Calculated properties

| compound | space group | case | theory | remark | top optical phonon [cm-1] |
|---|---|---|---|---|---|
| AsSbSTe₂ | R3m | - | PET-MAD-S 1.6+D3(BJ) (machine-learned potential) | without LO-TO splitting | 217 |
| Cd3Se2Te | Cmc21 | -3.6% uniaxial strain along [100] | PBEsol | without LO-TO splitting | 190 |